Simulation summary

* bare θ-TaN(0001), ending in Ta, surface Ta atom (bonded to 3 N, and to O of the adsorbate; level with the adsorbate-free surface's top heavy atom) beside reacted MeOH (split into CH3O (on Ta) and H (on Ta)), surface concentration Γ = 1.12 nm⁻²: PBEsol ΔSCF on r²SCAN+rVV10 geometries (remark: its lab check passed, but had no case like this; the surface is metastable, as it has a lower form; other products may be lower) Ta 4f7/2 chemical shift referenced to the substrate's own Ta 4f7/2 line -0.46 eV